Calculated properties

Formula & System & Method & Remark & Result \\
\hline
amorphous HfO2 with 6.7 OH per nm² & reaction O-H* + Hf(NO3)4 → O-Hf(NO3)3* + HNO3 at a full inhibitor layer of (dimethylamino)trimethylsilane (bound by SiMe3(NMe2) + H* → SiC3H9* + C2H7N; 2.5 per nm²), less one molecule per cell,, 1.19 nm² cell, gas at 10 Pa & transition-state theory on ωB97M-V//r2SCAN+rVV10 & not checked against measurements; from a constrained structure, not a true saddle; one patch of a glass that a learned potential made; the true top may be higher; with estimated vibrations & log10(r_net / s⁻¹) per site at 150 °C, competing reactions neglected -5.1; log10(r_net / s⁻¹) per site at 250 °C, competing reactions neglected -1.5; log10(r_net / s⁻¹) per site at 350 °C, competing reactions neglected 1.0 \\
TiN(111), with a full layer of O in the places of the next N, and H on one O in three, carrying the product of Ru(chd)(CO)3 → Ru(chd)(CO)2* + CO & reaction Ru(chd)(CO)2* + H2 → RuH(CO)2(chd·H)* (and then RuC8H10O2 leaves to the gas), supercell area 0.93 nm², p_gas = 10 Pa & transition-state theory on r2SCAN+rVV10 & not checked against measurements; a higher saddle may lie on the way; an unconfirmed saddle; an upper limit; from a constrained structure, not a true saddle & log10(r_net / s⁻¹) per site at 150 °C, competing reactions neglected -2.5; log10(r_net / s⁻¹) per site at 250 °C, competing reactions neglected -1.3; log10(r_net / s⁻¹) per site at 350 °C, competing reactions neglected -0.4; log10(r_net / s⁻¹) per site at 450 °C, competing reactions neglected 0.2 \\
amorphous SiO2 with 4.1 OH per 100 Å² of surface & reaction O-H* + HfCl4 → O-HfCl3* + HCl at a full inhibitor layer of (dimethylamino)dimethyl(octyl)silane (bound by SiMe2(nOct)(NMe2) + H* → SiC10H23* + C2H7N; 2.8 per nm²), less one molecule per cell,, supercell area 1.45 nm², p_gas = 10 Pa & transition-state theory on r2SCAN+rVV10 & not checked against measurements; an unconfirmed saddle; one patch of a glass that a learned potential made; the reference layer relaxed to a lower form; the separated products may be too high; the slab has a lower form; with estimated vibrations & log10(r_net / s⁻¹) per site at 150 °C, competing reactions neglected 1.4; log10(r_net / s⁻¹) per site at 250 °C, competing reactions neglected 1.0; log10(r_net / s⁻¹) per site at 350 °C, competing reactions neglected 0.8 \\
bare Cu(111) slab & reaction 2 PC6H6O3* → PC6H6O2* + PC6H5O3* + HO* at a full inhibitor layer of phenylphosphonic acid (bound by PhPO3H2 → PC6H6O3* + ½ H2; 4.7 per nm²), A = 1.48 nm² per cell & transition-state theory on rev-vdW-DF2//r2SCAN+rVV10 & r2SCAN+rVV10 missed its lab check on layers' densities and losses; faster ways of decomposing weren't searched; other bonds change too; the product can fall back, so it assumes a further step that takes 1 s; the products may lie far above their lowest places; with estimated vibrations & log10(r_net / s⁻¹) per site at 150 °C, competing reactions neglected -25.6; log10(r_net / s⁻¹) per site at 250 °C, competing reactions neglected -20.7; log10(r_net / s⁻¹) per site at 350 °C, competing reactions neglected -17.3; log10(r_net / s⁻¹) per site at 450 °C, competing reactions neglected -14.9 \\
bare Ru(0001) & reaction Ru(EtCp)2 → C14H17Ru* + H* (by C-H scission; Ru(EtCp)2 = bis(ethylcyclopentadienyl)ruthenium) at a full inhibitor layer of imidazole (bound by imidazole → C3H3N2* + ½ H2; 4.4 per nm²), less one molecule per cell,, 1.57 nm² cell, gas at 10 Pa & transition-state theory on r2SCAN+rVV10 & not checked against measurements; assumes that the H is carried off; with estimated vibrations & log10(r_net / s⁻¹) per site at 150 °C, competing reactions neglected 4.2; log10(r_net / s⁻¹) per site at 250 °C, competing reactions neglected 4.1; log10(r_net / s⁻¹) per site at 350 °C, competing reactions neglected 3.5 \\
bare W(110) & reaction Hf(NMe2)4 → C8H23HfN4* + H* (by C-H scission; Hf(NMe2)4 = tetrakis(dimethylamido)hafnium) at a full inhibitor layer of dichlorodimethylsilane (bound by SiMe2Cl2 → SiC2H6* + 2 Cl*; 2.0 per nm²), less one molecule per cell,, 1.48 nm² cell, gas at 10 Pa & transition-state theory on r2SCAN+rVV10 & not checked against measurements; assumes that the H is carried off; with estimated vibrations & log10(r_net / s⁻¹) per site at 150 °C, competing reactions neglected 3.2; log10(r_net / s⁻¹) per site at 250 °C, competing reactions neglected 1.4; log10(r_net / s⁻¹) per site at 350 °C, competing reactions neglected 0.1 \\